{"formula": "Cs4Pd2Te3Se", "sg": "Pm, monoclinic", "xc": "MACE-MPA-0 (machine-learned potential)", "volume [A^3/atom]": 38}
{"formula": "C3H9Br2IS", "sg": "C2/c, monoclinic", "xc": "hybrid DFT (HSE06)", "calculated band gap [eV]": 3.5}
{"formula": "Ti2NbCo3", "sg": "Amm2", "case": "at 10 GPa", "xc": "optPBE-vdW", "density of states N(E) averaged over approximately EF ± 0.2 eV [states/eV per atom]": 1.343, "degree of spin polarisation around EF [%]": -20.61, "max. atomic spin moment ms [Bohr magnetons]": 0.801}
{"formula": "Ta-W-Rh-Ni compound TaWRh4Ni2", "sg": "P1, triclinic", "xc": "DFT (PBEsol)", "density of states N(E) averaged over approximately EF ± 0.4 eV [states/eV per atom]": 0.662, "configurational energy (Amm2 ordering taken as zero) [meV/atom]": 4.416}
{"formula": "barium thallium niobium oxide Ba2TlNbO6", "sg": "R-3, rhombohedral", "case": "uniaxial strain ∥ [0001]: +1.6%", "xc": "DFT-LDA", "average electron effective mass [m_0]": 0.34}
{"formula": "calcium gold antimonide CaAuSb", "sg": "P6_3mc, hexagonal", "xc": "LAK", "density of states N(E) averaged over approximately EF ± 0.2 eV [states/eV per atom]": 0.045}
{"formula": "Zr3HfSe2Te6", "sg": "P2/m, monoclinic", "case": "biaxial ε∥ = +2.4%, (010) plane", "xc": "r²SCAN+rVV10", "longest Te bond length in the first coordination shell [Å]": 2.936, "ε⊥ (normal to the (010) plane) [%]": -0.667}
{"formula": "Cr-Mo compound Cr4Mo", "sg": "R-3m, rhombohedral", "xc": "optPBE-vdW", "density of states N(E) averaged over approximately EF ± 0.2 eV [states/eV per atom]": 0.764}